* Pd$_6$Si [C2/c], spin-unpolarized: r2SCAN mean atomic volume 14.9 Å³/atom
* ScAl3 [R-3m]: r2SCAN minimum site-exchange energy of two unlike atoms 2.51 eV
* Ni$_2$BiS [Pmma]: r²SCAN+rVV10 elongation of the crystal's equilibrium form 1.32, equilibrium crystal shape (ECS) flatness 2.72, percentage of total facet area from the dominant form in the equilibrium morphology 57 %, ⟨γ⟩_Wulff 0.49 J/m2, 5 nm particle formation energy -0.161 eV per atom, sphericity (Wulff construction) 0.74
* Cs$_2$FeO$_4$ (cesium ferrate) [Pnma]: r2SCAN K$_0$ 26 GPa